Relaxed structures from a DFT study of these cases:
- an As dangling bond (backed by three Ga) with O in place of the As near the interface of HfO2 on GaAs(110)
- an As dangling bond (backed by three Ga) near the interface of HfO2 on GaAs(110)

They can include metastable forms and reference structures, such as a clean host or a free molecule. Learned potentials proposed many of the starting structures, and made any amorphous part.

A periodic cell (As47Ga48H3Hf39O79, charge -2), relaxed in r2SCAN:
216
Lattice="11.3358 0 0 0 12.0234 0 -0.0142 0.5917 27.5038" pbc="T T T"
Ga 8.148 2.253 0.1
As 1.322 0.083 0.29
As 6.918 4.507 0.326
Ga 8.806 10.13 0.314
As 1.349 4.029 0.43
Ga 2.853 2.041 0.454
Ga 2.745 10.133 0.582
As 1.237 8.123 0.673
Ga 2.59 6.055 0.802
Ga 7.834 6.878 0.947
As 9.794 2.144 2.162
Ga 5.852 12.068 2.167
Ga 11.322 0.167 2.334
Ga 11.183 4.146 2.347
Ga 5.933 7.957 2.282
As 4.444 10.02 2.327
As 4.328 2.021 2.409
Ga 5.607 4.125 2.355
As 4.263 6.151 2.534
As 9.783 6.207 2.452
As 9.904 10.181 2.516
Ga 11.216 8.152 2.698
As 7.08 0.124 4.334
Ga 8.492 2.134 4.27
As 1.379 4.116 4.337
Ga 2.931 10.134 4.331
As 1.441 0.116 4.36
Ga 2.869 2.114 4.379
As 7.064 4.134 4.384
Ga 2.812 6.117 4.489
Ga 8.497 6.138 4.508
As 7.076 8.138 4.486
As 1.459 8.156 4.538
Ga 8.468 10.155 4.485
Ga 5.672 0.144 6.339
As 9.924 2.127 6.312
As 4.24 2.138 6.431
Ga 0.023 4.122 6.372
Ga 5.68 4.128 6.407
As 4.247 10.169 6.416
Ga 0.032 12.154 6.403
As 4.265 6.138 6.478
As 9.945 6.131 6.477
Ga 0.015 8.152 6.516
Ga 5.663 8.165 6.453
As 9.939 10.155 6.468
Ga 8.517 2.142 8.332
As 7.099 12.155 8.35
As 7.085 4.141 8.432
As 1.454 4.151 8.371
Ga 2.833 10.184 8.432
Ga 2.847 2.133 8.45
Ga 2.869 6.155 8.489
Ga 8.509 6.152 8.456
As 1.447 8.152 8.508
As 7.089 8.168 8.462
Ga 8.536 10.157 8.478
As 1.403 12.174 8.47
As 9.971 2.177 10.326
Ga 5.676 12.167 10.338
Ga 0.064 4.173 10.36
Ga 5.637 4.151 10.432
Ga 5.653 8.212 10.448
As 4.237 2.131 10.475
As 9.93 6.15 10.457
As 4.263 6.183 10.521
Ga 0.055 8.123 10.53
As 9.99 10.139 10.501
As 4.198 10.194 10.464
Ga 0.024 12.184 10.531
As 7.273 12.171 12.214
Ga 8.502 2.261 12.252
As 1.52 4.157 12.333
As 7.031 4.176 12.44
Ga 8.388 6.2 12.367
As 7.028 8.22 12.454
Ga 8.576 10.114 12.499
Ga 2.745 10.199 12.501
Ga 2.911 2.115 12.581
As 1.451 8.105 12.581
As 1.36 12.218 12.643
Ga 2.974 6.133 12.652
Ga 5.685 12.096 13.959
As 10.019 2.335 14.21
Ga 11.327 4.501 14.158
As 9.666 6.237 14.423
Ga 11.17 8.197 14.439
As 4.161 10.226 14.423
Ga 5.697 4.159 14.536
Ga 5.651 8.239 14.509
As 4.343 2.058 14.569
As 9.784 10.192 14.691
Ga 11.121 12.226 14.655
As 4.299 6.18 14.751
H 8.964 2.398 15.293
O 1.171 5.084 15.418
O 6.505 11.691 15.615
H 6.61 8.464 15.719
O 7.022 4.133 15.961
O 0.387 8.036 16.336
O 0.077 0.727 16.535
Hf 4.357 11.94 16.644
Hf 8.323 5.639 16.761
Hf 1.555 6.271 16.842
O 8.65 7.907 17.232
O 9.065 3.838 17.314
O 6.517 6.313 17.427
Hf 10.23 9.083 17.373
Hf 7.225 11.626 17.421
O 3.068 1.208 17.481
O 5.842 1.21 17.481
O 2.736 10.767 17.505
Hf 6.914 2.883 17.632
O 3.216 7.509 17.635
O 8.513 1.336 17.703
Hf 10.381 2.348 17.682
O 2.877 4.941 17.722
O 5.078 3.798 17.847
O 5.366 10.529 17.78
O 8.989 10.694 17.837
O 0.2 5.555 18.033
Hf 4.631 5.968 18.03
Hf 1.286 12.193 18.093
O 1.07 2.489 18.222
Hf 3.199 3.04 18.401
Hf 3.706 9.301 18.517
O 0.09 10.417 18.689
O 8.693 5.962 18.765
Hf 7.39 7.585 18.96
O 10.589 7.957 19.093
O 10.799 0.946 19.157
O 5.264 7.78 19.224
O 7.237 11.811 19.521
O 7.154 3.243 19.661
O 10.408 3.487 19.689
Hf 10.54 5.944 19.658
Hf 9.305 11.72 19.654
O 2.161 9.091 19.89
O 7.679 9.306 19.863
O 1.93 0.697 20.006
O 4.338 2.162 20.033
O 4.964 5.262 19.965
O 2.254 3.793 20.064
O 4.22 10.369 20.25
Hf 0.169 9.147 20.417
Hf 0.724 2.446 20.468
Hf 6.284 10.48 20.713
O 7.235 6.864 20.86
O 8.92 1.292 21.002
Hf 8.762 3.436 20.956
Hf 5.517 3.482 20.967
O 0.667 6.458 21.01
O 10.127 10.602 21.094
O 9.4 5.324 21.244
Hf 3.484 0.624 21.279
Hf 5.251 6.77 21.347
O 3.288 7.092 21.432
Hf 2.219 5.224 21.572
O 5.42 12.133 21.633
O 10.056 8.092 21.768
Hf 3.15 9.179 21.783
O 5.319 8.821 21.901
O 0.14 1.343 22.103
O 0.848 3.764 22.102
O 7.19 4.378 22.104
O 4.126 4.388 22.226
O 1.16 8.94 22.257
O 7.523 10.852 22.378
O 2.885 1.976 22.527
Hf 8.176 6.304 22.621
O 3.05 11.086 22.603
O 5.9 2.362 22.713
Hf 9.202 9.61 22.813
Hf 9.644 0.957 22.912
O 9.29 3.055 22.892
O 5.877 6.543 23.246
Hf 0.192 7.336 23.184
O 1.748 5.945 23.396
O 7.761 8.284 23.382
Hf 6.183 12.295 23.458
O 9.986 6.103 23.627
Hf 0.924 2.497 23.781
O 10.062 11.199 23.774
O 3.6 8.711 23.94
O 7.865 1.156 24.046
Hf 4.211 3.101 23.962
Hf 7.537 3.202 24.021
Hf 5.807 8.665 23.992
O 10.271 8.698 24.32
O 5.471 10.623 24.31
O 4.529 1.005 24.471
O 7.787 5.326 24.486
O 10.702 1.493 24.627
Hf 3.279 11.402 24.624
O 1.776 0.696 24.654
O 2.432 3.32 24.822
O 4.016 5.12 24.794
O 0.193 4.238 24.892
O 1.397 10.2 25.011
O 5.885 3.554 25.054
O 0.92 7.403 25.191
Hf 2.043 5.325 25.313
Hf 5.823 5.718 25.301
Hf 0.073 11.688 25.318
Hf 9.783 5.029 25.353
O 5.811 7.667 25.661
Hf 2.58 8.582 25.676
O 8.731 3.315 25.799
Hf 10.453 8.448 26.296
O 3.561 10.289 26.373
O 9.938 6.544 26.538
O 3.151 6.803 26.45
O 10.266 10.595 26.58
H 3.872 2.658 26.783
O 8.679 8.803 27.339
As 7.046 12.57 27.479

A periodic cell (As47Ga48H3Hf39O79, charge -1, net moment 1 μB), relaxed in r2SCAN:
216
Lattice="11.3358 0 0 0 12.0234 0 -0.0142 0.5917 27.5038" pbc="T T T"
Ga 8.189 2.398 0.11
As 7.267 0.016 0.271
As 1.317 0.076 0.286
As 6.89 4.541 0.333
Ga 8.897 10.024 0.342
As 1.349 4.019 0.427
Ga 2.846 2.031 0.455
Ga 2.738 10.125 0.577
As 1.243 8.111 0.674
Ga 2.596 6.045 0.796
Ga 7.845 6.868 0.958
As 9.792 2.138 2.188
Ga 0 0.166 2.331
Ga 11.194 4.154 2.345
Ga 5.94 7.949 2.29
As 4.428 10.001 2.334
Ga 5.772 12.071 2.299
As 4.301 2.039 2.43
Ga 5.606 4.128 2.382
As 4.259 6.152 2.537
As 9.777 6.198 2.464
As 9.915 10.182 2.556
Ga 11.226 8.129 2.694
Ga 8.483 2.142 4.299
As 1.365 4.119 4.348
Ga 2.918 10.131 4.346
As 1.429 0.116 4.371
As 7.083 0.126 4.391
Ga 2.849 2.121 4.406
As 7.056 4.136 4.402
Ga 2.808 6.118 4.493
Ga 8.495 6.135 4.525
As 7.062 8.127 4.498
As 1.447 8.156 4.548
Ga 8.449 10.136 4.514
As 9.917 2.129 6.327
Ga 5.649 0.146 6.381
As 4.224 2.141 6.449
Ga 0.012 4.128 6.387
Ga 5.666 4.129 6.425
As 4.232 10.168 6.425
Ga 0.02 12.153 6.417
As 4.249 6.139 6.486
As 9.934 6.132 6.491
Ga 0.005 8.149 6.529
Ga 5.648 8.163 6.469
As 9.93 10.154 6.481
Ga 8.502 2.146 8.347
As 7.071 4.144 8.442
As 1.442 4.154 8.381
Ga 2.819 10.184 8.444
As 7.089 12.157 8.37
Ga 2.83 2.136 8.468
Ga 2.855 6.157 8.501
Ga 8.494 6.154 8.47
As 1.435 8.153 8.517
As 7.074 8.169 8.471
Ga 8.521 10.157 8.493
As 1.391 12.175 8.477
As 9.959 2.181 10.331
Ga 0.049 4.178 10.37
Ga 5.621 4.155 10.443
Ga 5.66 12.171 10.356
As 4.224 2.134 10.485
As 4.25 6.186 10.526
As 9.916 6.153 10.464
Ga 0.04 8.125 10.538
Ga 5.638 8.215 10.459
As 9.977 10.142 10.506
As 4.185 10.198 10.471
Ga 0.009 12.187 10.54
As 7.263 12.176 12.22
Ga 8.488 2.266 12.257
As 1.508 4.161 12.337
As 7.019 4.181 12.443
Ga 8.374 6.204 12.372
As 7.015 8.224 12.461
Ga 8.562 10.117 12.506
Ga 2.731 10.202 12.508
Ga 2.897 2.12 12.591
As 1.441 8.109 12.581
As 1.349 12.222 12.645
Ga 2.96 6.135 12.657
Ga 5.67 12.101 13.96
As 10.006 2.338 14.209
Ga 11.314 4.502 14.16
As 9.66 6.243 14.42
Ga 11.163 8.201 14.437
As 4.149 10.23 14.425
Ga 5.687 4.164 14.539
Ga 5.638 8.245 14.515
As 4.332 2.065 14.574
As 9.775 10.195 14.691
Ga 11.11 12.23 14.653
As 4.287 6.184 14.752
H 8.946 2.399 15.287
O 1.159 5.079 15.421
O 6.492 11.69 15.614
H 6.595 8.468 15.726
O 7.019 4.138 15.959
O 0.389 8.037 16.329
O 0.077 0.731 16.53
Hf 4.362 11.941 16.645
Hf 8.324 5.641 16.754
Hf 1.56 6.272 16.834
O 8.653 7.913 17.225
O 9.069 3.843 17.308
O 6.52 6.319 17.429
Hf 10.234 9.087 17.366
Hf 7.233 11.633 17.412
O 3.073 1.209 17.483
O 5.847 1.215 17.479
O 2.737 10.77 17.502
Hf 6.918 2.887 17.628
O 3.224 7.511 17.634
O 8.517 1.341 17.692
Hf 10.384 2.352 17.672
O 2.883 4.942 17.712
O 5.372 10.533 17.79
O 8.995 10.698 17.834
O 5.084 3.803 17.855
O 0.216 5.56 18.041
Hf 4.634 5.97 18.028
Hf 1.289 12.2 18.086
O 1.073 2.49 18.218
Hf 3.201 3.043 18.394
Hf 3.707 9.306 18.508
O 0.092 10.425 18.687
O 8.703 5.969 18.758
Hf 7.402 7.591 18.949
O 10.599 7.963 19.086
O 10.8 0.953 19.152
O 5.271 7.785 19.232
O 7.248 11.82 19.514
Hf 9.312 11.722 19.648
O 7.161 3.246 19.659
O 10.411 3.489 19.687
Hf 10.545 5.95 19.655
O 2.166 9.088 19.884
O 7.688 9.311 19.859
O 1.928 0.698 20.006
O 4.337 2.165 20.035
O 4.955 5.267 19.972
O 2.256 3.794 20.057
O 4.214 10.378 20.246
Hf 0.175 9.158 20.406
Hf 0.725 2.448 20.46
Hf 6.284 10.486 20.687
O 7.247 6.866 20.852
O 8.925 1.293 21.008
Hf 8.767 3.432 20.951
Hf 5.518 3.487 20.957
O 0.671 6.453 21.022
O 10.133 10.608 21.093
O 9.404 5.32 21.239
Hf 3.487 0.62 21.267
Hf 5.261 6.792 21.327
O 3.296 7.095 21.44
Hf 2.235 5.219 21.567
O 5.427 12.14 21.612
O 10.063 8.093 21.753
Hf 3.154 9.183 21.773
O 5.326 8.836 21.897
O 0.147 1.342 22.103
O 0.87 3.756 22.105
O 7.193 4.374 22.101
O 4.123 4.364 22.229
O 1.165 8.95 22.251
O 7.524 10.852 22.366
O 2.899 1.956 22.543
Hf 8.183 6.302 22.607
O 3.07 11.085 22.606
O 5.915 2.36 22.715
Hf 9.208 9.611 22.798
Hf 9.654 0.962 22.915
O 9.294 3.057 22.9
O 5.884 6.546 23.233
Hf 0.207 7.333 23.156
O 1.762 5.945 23.394
O 7.772 8.284 23.375
Hf 6.201 12.29 23.43
O 9.998 6.106 23.611
Hf 0.947 2.485 23.776
O 10.062 11.198 23.776
O 3.615 8.726 23.94
Hf 4.22 3.089 23.961
Hf 7.529 3.2 24.003
Hf 5.824 8.675 23.981
O 7.867 1.153 24.065
O 10.285 8.695 24.299
O 5.504 10.631 24.328
O 4.559 0.996 24.487
O 7.795 5.318 24.474
O 10.721 1.488 24.628
Hf 3.302 11.397 24.621
O 1.791 0.679 24.662
O 2.449 3.305 24.841
O 4.023 5.118 24.778
O 0.212 4.23 24.879
O 1.406 10.185 25.016
O 5.892 3.554 25.062
O 0.927 7.402 25.187
Hf 9.801 5.02 25.32
Hf 2.054 5.316 25.301
Hf 5.828 5.726 25.265
Hf 0.085 11.677 25.304
O 5.815 7.668 25.65
Hf 2.599 8.578 25.667
O 8.743 3.321 25.811
Hf 10.496 8.411 26.258
O 3.153 6.793 26.449
O 3.57 10.286 26.38
O 9.952 6.521 26.523
O 10.288 10.564 26.573
H 3.892 2.629 26.811
O 8.706 8.766 27.335

A periodic cell (As47Ga48H3Hf39O79), relaxed in HSE06:
216
Lattice="11.3358 0 0 0 12.0234 0 -0.0142 0.5917 27.5038" pbc="T T T"
As 7.054 11.944 0.009
Ga 8.198 2.207 0.069
As 1.262 0.119 0.292
As 6.964 4.467 0.292
Ga 2.869 2.024 0.441
As 1.356 3.996 0.428
Ga 8.761 10.046 0.378
Ga 8.662 6.309 0.494
Ga 2.61 10.139 0.548
As 1.235 8.083 0.727
Ga 2.566 6.038 0.768
Ga 5.896 0.141 2.194
As 9.792 2.137 2.172
Ga 11.304 0.171 2.35
As 4.345 2.082 2.408
Ga 5.717 4.141 2.385
Ga 11.284 4.059 2.408
As 4.267 10.253 2.36
As 4.25 6.105 2.503
As 9.914 10.162 2.538
As 9.942 6.132 2.554
Ga 11.259 8.165 2.747
Ga 5.357 8.19 2.857
Ga 8.52 2.129 4.293
As 7.072 0.148 4.365
As 1.393 0.185 4.394
Ga 2.916 2.124 4.414
As 1.423 4.097 4.39
As 7.07 4.111 4.428
Ga 2.834 10.224 4.431
Ga 2.808 6.119 4.523
Ga 8.478 6.09 4.489
As 7.127 8.162 4.479
Ga 8.497 10.22 4.501
As 1.475 8.172 4.585
As 9.913 2.153 6.339
Ga 0.014 0.166 6.447
Ga 5.681 0.157 6.385
Ga 0.014 4.142 6.398
As 4.247 10.19 6.435
As 4.25 2.139 6.466
Ga 5.672 4.133 6.453
As 4.269 6.147 6.489
As 9.927 6.154 6.461
Ga 0.008 8.166 6.546
Ga 5.653 8.176 6.481
As 9.937 10.172 6.486
Ga 8.508 2.161 8.36
As 1.448 4.169 8.381
As 7.106 12.167 8.374
Ga 2.834 2.145 8.475
As 7.081 4.156 8.454
Ga 2.858 6.171 8.507
Ga 8.502 6.162 8.46
As 1.44 8.165 8.523
As 7.092 8.184 8.463
Ga 2.826 10.195 8.457
Ga 8.538 10.174 8.502
As 1.397 12.185 8.487
As 9.97 2.192 10.335
Ga 0.056 4.188 10.371
Ga 5.668 12.179 10.355
As 4.23 2.142 10.486
Ga 5.622 4.163 10.45
As 4.256 6.196 10.523
As 9.924 6.161 10.453
Ga 0.047 8.131 10.544
Ga 5.638 8.225 10.45
As 9.989 10.148 10.509
As 4.192 10.208 10.476
Ga 0.015 12.196 10.549
As 7.28 12.18 12.209
Ga 8.491 2.276 12.255
As 1.519 4.167 12.332
As 7.021 4.189 12.445
Ga 8.378 6.209 12.361
As 7.02 8.227 12.445
Ga 8.568 10.116 12.503
Ga 2.731 10.206 12.508
Ga 2.901 2.125 12.59
As 1.448 8.111 12.578
As 1.355 12.228 12.646
Ga 2.965 6.141 12.654
Ga 5.681 12.1 13.942
As 10.014 2.348 14.2
Ga 11.323 4.509 14.154
As 9.666 6.249 14.406
Ga 11.173 8.204 14.431
As 4.16 10.233 14.414
Ga 5.685 4.165 14.539
Ga 5.643 8.245 14.502
As 4.345 2.06 14.561
Ga 11.114 12.238 14.64
As 4.287 6.19 14.746
As 9.785 10.199 14.68
H 8.966 2.415 15.29
O 1.152 5.074 15.428
O 6.47 11.69 15.613
H 6.62 8.457 15.706
O 7.01 4.143 15.965
O 0.397 8.039 16.318
O 0.081 0.744 16.513
Hf 4.367 11.948 16.629
Hf 8.319 5.636 16.741
Hf 1.573 6.275 16.824
O 8.655 7.909 17.216
O 9.057 3.835 17.303
Hf 10.235 9.082 17.348
O 6.524 6.32 17.44
Hf 7.229 11.629 17.4
O 3.076 1.217 17.465
O 5.855 1.213 17.474
O 2.738 10.779 17.492
Hf 10.386 2.351 17.65
Hf 6.922 2.883 17.628
O 3.235 7.511 17.642
O 8.526 1.333 17.692
O 2.898 4.939 17.695
O 5.368 10.535 17.785
O 8.982 10.682 17.816
O 5.093 3.806 17.875
Hf 4.636 5.965 18.03
O 0.245 5.575 18.052
Hf 1.296 12.217 18.066
O 1.078 2.489 18.203
Hf 3.206 3.045 18.383
Hf 3.702 9.317 18.496
O 8.717 5.97 18.738
O 0.068 10.438 18.68
Hf 7.417 7.584 18.935
O 10.816 0.96 19.128
O 10.616 7.967 19.072
O 5.274 7.782 19.24
O 7.261 11.805 19.498
Hf 10.552 5.957 19.645
Hf 9.331 11.721 19.609
O 7.156 3.24 19.661
O 10.418 3.489 19.671
O 2.156 9.102 19.883
O 7.676 9.294 19.868
O 1.943 0.71 19.983
O 4.338 2.169 20.043
O 2.255 3.788 20.042
O 4.917 5.267 19.993
O 4.21 10.381 20.232
Hf 0.726 2.444 20.429
Hf 0.165 9.172 20.393
Hf 6.28 10.488 20.662
O 7.244 6.843 20.834
Hf 8.774 3.424 20.928
O 8.949 1.284 20.978
Hf 5.521 3.488 20.961
O 0.667 6.412 21.042
O 10.125 10.611 21.079
Hf 3.501 0.609 21.244
O 9.396 5.313 21.216
Hf 5.262 6.829 21.289
O 3.293 7.094 21.454
Hf 2.259 5.198 21.562
O 5.435 12.135 21.604
O 10.059 8.076 21.713
Hf 3.129 9.185 21.764
O 5.29 8.847 21.906
O 0.179 1.315 22.071
O 0.916 3.714 22.109
O 7.205 4.363 22.102
O 4.114 4.311 22.249
O 1.145 8.94 22.25
O 7.527 10.858 22.341
O 2.919 1.895 22.587
Hf 8.179 6.282 22.586
O 3.077 11.084 22.579
O 5.94 2.344 22.713
Hf 9.195 9.598 22.758
Hf 9.688 0.944 22.872
O 9.307 3.035 22.86
Hf 0.188 7.285 23.113
O 5.866 6.538 23.213
O 7.735 8.282 23.324
O 1.781 5.929 23.382
Hf 6.269 12.285 23.397
O 9.994 6.054 23.593
Hf 1.004 2.42 23.735
O 10.054 11.177 23.763
O 7.917 1.153 24.033
Hf 4.241 3.07 23.968
Hf 7.564 3.192 23.986
Hf 5.816 8.658 23.967
O 3.545 8.849 23.975
O 10.197 8.617 24.235
O 5.555 10.626 24.315
O 4.621 0.977 24.485
O 7.813 5.313 24.468
O 10.754 1.481 24.585
Hf 3.456 11.393 24.571
O 1.784 12.477 24.663
O 2.459 3.242 24.847
O 4.021 5.081 24.803
O 0.226 4.203 24.865
O 5.921 3.554 25.04
Hf 5.836 5.711 25.222
O 0.853 7.288 25.176
Hf 9.836 5.009 25.313
Hf 2.041 5.279 25.28
O 0.929 9.873 25.328
Hf 0.012 11.686 25.351
O 5.803 7.645 25.625
Hf 2.475 8.562 25.657
O 8.787 3.324 25.785
Hf 10.57 8.6 26.174
O 3.391 10.325 26.323
O 3.091 6.803 26.427
O 9.899 6.571 26.554
O 10.117 10.633 26.577
H 3.914 2.584 26.793
O 8.783 8.71 27.398

A periodic cell (As47Ga48H3Hf39O79, charge -1, net moment 1 μB), relaxed in HSE06:
216
Lattice="11.3358 0 0 0 12.0234 0 -0.0142 0.5917 27.5038" pbc="T T T"
As 7.04 11.953 0.014
Ga 8.181 2.21 0.093
As 1.259 0.116 0.3
As 6.948 4.472 0.305
As 1.343 4.014 0.433
Ga 8.728 10.045 0.393
Ga 2.85 2.033 0.455
Ga 8.6 6.351 0.518
Ga 2.645 10.158 0.583
As 1.248 8.09 0.729
Ga 2.597 6.034 0.796
Ga 5.837 0.107 2.19
As 9.787 2.145 2.179
Ga 5.759 8.161 2.346
Ga 11.294 0.172 2.357
As 4.334 2.084 2.412
Ga 11.266 4.078 2.413
Ga 5.653 4.176 2.388
As 4.315 10.168 2.36
As 4.287 6.186 2.505
As 9.901 10.168 2.543
As 9.919 6.148 2.556
Ga 11.252 8.172 2.742
As 7.069 0.137 4.349
Ga 8.493 2.134 4.29
As 1.403 0.169 4.387
Ga 2.896 2.128 4.405
As 1.425 4.12 4.383
As 7.066 4.132 4.412
As 7.079 8.166 4.447
Ga 2.871 10.205 4.385
Ga 2.834 6.144 4.486
Ga 8.457 6.141 4.5
Ga 8.475 10.18 4.507
As 1.475 8.178 4.578
As 9.911 2.155 6.33
Ga 0.014 0.166 6.431
Ga 5.678 0.155 6.364
Ga 0.013 4.147 6.386
Ga 5.671 4.142 6.433
Ga 5.66 8.181 6.441
As 4.244 10.189 6.424
As 4.248 2.144 6.456
As 4.268 6.155 6.48
As 9.927 6.157 6.462
Ga 0.007 8.17 6.536
As 9.936 10.177 6.485
Ga 8.507 2.164 8.35
As 1.448 4.171 8.377
As 7.079 4.16 8.447
Ga 2.829 10.198 8.441
As 7.102 12.169 8.366
Ga 2.837 2.148 8.464
Ga 2.862 6.173 8.493
Ga 8.5 6.17 8.455
As 1.441 8.167 8.519
As 7.084 8.187 8.454
Ga 8.535 10.172 8.495
As 1.397 12.189 8.482
As 9.968 2.194 10.333
Ga 5.669 12.181 10.347
Ga 0.057 4.19 10.366
Ga 5.624 4.167 10.442
Ga 5.644 8.227 10.443
As 4.23 2.145 10.483
As 4.256 6.199 10.521
As 9.922 6.164 10.454
Ga 0.048 8.134 10.538
As 4.191 10.209 10.471
As 9.988 10.151 10.51
Ga 0.016 12.198 10.541
As 7.277 12.181 12.211
Ga 8.491 2.278 12.254
As 1.517 4.17 12.333
As 7.02 4.191 12.447
Ga 8.379 6.212 12.362
As 7.018 8.229 12.45
Ga 8.569 10.118 12.503
Ga 2.735 10.209 12.503
Ga 2.903 2.127 12.586
Ga 2.967 6.144 12.649
As 1.447 8.114 12.58
As 1.355 12.23 12.646
Ga 5.681 12.102 13.947
As 10.014 2.349 14.203
Ga 11.325 4.51 14.157
As 9.664 6.25 14.413
Ga 11.173 8.205 14.436
As 4.157 10.236 14.418
Ga 5.686 4.168 14.541
Ga 5.642 8.247 14.506
As 4.343 2.062 14.565
Ga 11.118 12.24 14.643
As 9.786 10.201 14.687
As 4.284 6.191 14.751
H 8.969 2.415 15.296
O 1.149 5.074 15.438
O 6.47 11.694 15.621
H 6.612 8.46 15.715
O 7.007 4.144 15.973
O 0.392 8.039 16.328
O 0.077 0.745 16.522
Hf 4.361 11.95 16.634
Hf 8.316 5.638 16.75
Hf 1.566 6.276 16.833
O 8.65 7.911 17.226
O 9.054 3.837 17.311
O 6.518 6.321 17.445
Hf 10.229 9.085 17.357
Hf 7.222 11.63 17.411
O 3.07 1.219 17.472
O 5.847 1.215 17.482
O 2.733 10.781 17.501
Hf 6.914 2.886 17.637
O 3.227 7.512 17.649
O 8.517 1.336 17.7
Hf 10.38 2.351 17.661
O 2.89 4.942 17.709
O 5.361 10.537 17.788
O 8.977 10.686 17.826
O 5.085 3.807 17.877
Hf 4.631 5.968 18.038
O 0.235 5.577 18.058
Hf 1.29 12.217 18.076
O 1.071 2.491 18.213
Hf 3.199 3.046 18.396
Hf 3.697 9.318 18.507
O 8.709 5.97 18.747
O 0.066 10.435 18.687
Hf 7.407 7.585 18.945
O 10.808 0.957 19.137
O 10.606 7.968 19.082
O 5.267 7.782 19.243
O 7.251 11.807 19.508
Hf 9.32 11.723 19.625
O 7.149 3.242 19.669
O 10.411 3.489 19.681
Hf 10.544 5.958 19.655
O 2.151 9.105 19.892
O 7.667 9.298 19.871
O 1.937 0.713 19.991
O 4.334 2.173 20.048
O 4.921 5.268 19.996
O 2.248 3.79 20.054
O 4.208 10.378 20.24
Hf 0.72 2.446 20.443
Hf 0.159 9.168 20.406
Hf 6.275 10.488 20.679
O 7.237 6.849 20.844
Hf 8.766 3.428 20.941
O 8.941 1.285 20.987
Hf 5.516 3.489 20.975
O 0.662 6.418 21.043
O 10.12 10.61 21.087
O 9.389 5.318 21.227
Hf 3.493 0.615 21.257
Hf 5.255 6.822 21.305
O 3.286 7.095 21.458
Hf 2.245 5.204 21.576
O 5.426 12.137 21.615
O 10.053 8.08 21.727
Hf 3.124 9.185 21.779
O 5.285 8.845 21.913
O 0.17 1.319 22.081
O 0.899 3.72 22.116
O 7.199 4.368 22.111
O 4.11 4.323 22.254
O 1.14 8.938 22.258
O 7.522 10.864 22.349
O 2.91 1.908 22.586
Hf 8.17 6.289 22.603
O 3.063 11.088 22.582
O 5.929 2.349 22.72
Hf 9.191 9.6 22.778
Hf 9.68 0.944 22.887
O 9.299 3.036 22.867
Hf 0.179 7.292 23.137
O 5.861 6.541 23.223
O 7.727 8.288 23.336
O 1.77 5.931 23.391
Hf 6.257 12.292 23.412
O 9.983 6.059 23.608
Hf 0.987 2.431 23.751
O 10.043 11.182 23.776
O 7.908 1.158 24.041
Hf 4.232 3.079 23.979
Hf 7.566 3.199 24.009
Hf 5.801 8.659 23.98
O 3.537 8.85 23.984
O 10.197 8.623 24.249
O 5.542 10.63 24.315
O 4.606 0.982 24.488
O 7.803 5.322 24.481
O 10.741 1.485 24.596
Hf 3.437 11.398 24.581
O 1.774 12.496 24.663
O 2.447 3.254 24.847
O 4.017 5.083 24.814
O 0.212 4.214 24.876
O 5.914 3.554 25.046
O 0.85 7.292 25.187
Hf 9.825 5.025 25.342
Hf 2.034 5.29 25.3
Hf 5.829 5.711 25.253
O 0.932 9.889 25.322
Hf 0.007 11.691 25.376
O 5.794 7.648 25.634
Hf 2.469 8.572 25.686
O 8.778 3.333 25.791
Hf 10.563 8.608 26.2
O 3.392 10.337 26.325
O 3.091 6.805 26.43
O 9.876 6.589 26.573
O 10.113 10.644 26.593
H 3.888 2.6 26.796
O 8.78 8.728 27.378
